{"formula": "I atom elimination from PbI4 upon gas-phase electron capture to leave the PbI3⁻ anion", "xc": "ωB97M-V//ωB97X-D3(BJ)", "remark": "not checked against measurements", "0 K thermochemical threshold energy [eV]": -2.80}